Calculated properties

Al(N(CH₃)₂)(CH₃)₂* on Al/Sc-terminated Al₃Sc(111)
functional: rev-vdW-DF2
shortest adsorbate-surface Al-Al bond length: 2.75 angstrom
minimum bond length from adsorbed-species aluminum to surface scandium: 3.00 angstrom
minimum bond length from adsorbed-species carbon to surface scandium: 2.75 angstrom
minimum bond length from adsorbed-species nitrogen to surface aluminum: 2.05 angstrom
longest Al–C bond in the adsorbed species: 2.01 angstrom
r(Al–N) within the adsorbate: 1.98 angstrom